DFT results

bare RuAl(110), surface Ru atom (bonded to H, 6 Al and 4 Ru; level with the adsorbate-free surface's top heavy atom) beside intact adsorbed (2,4-dimethylpentadienyl)(ethylcyclopentadienyl)ruthenium, coverage 1.00 per nm²; r2SCAN ΔSCF on r2SCAN+rVV10 geometries (remark: its lab check passed, but had no case like this; partly dissociated, with a bond stretched by over 18%); Ru 3d5/2 BE shift from the substrate signal -0.20 eV; initial-state Ru 3d5/2 chemical shift referenced to the substrate signal -0.13 eV; final-state relaxation term in BE(Ru 3d5/2) − BE(substrate Ru 3d5/2) -0.07 eV
β-Si3N4(0001) with 6.0 NH2 and 6.0 NH per nm², Ru atom (in a molecule with no bond to the surface; bonded to 10 C) of intact adsorbed Ru(EtCp)2, coverage 0.67 per nm²; r2SCAN ΔSCF on r2SCAN+rVV10 geometries (remark: not checked against measurements; less sure for a transition metal in a compound); core-level Ru 3d5/2 binding-energy shift (relative to Ru bonded to 10 C in gaseous Ru(EtCp)2) -0.77 eV; initial-state part of the Ru 3d5/2 shift (relative to Ru bonded to 10 C in gaseous Ru(EtCp)2) -0.05 eV; final-state (screening) part of the Ru 3d5/2 shift (relative to Ru bonded to 10 C in gaseous Ru(EtCp)2) -0.72 eV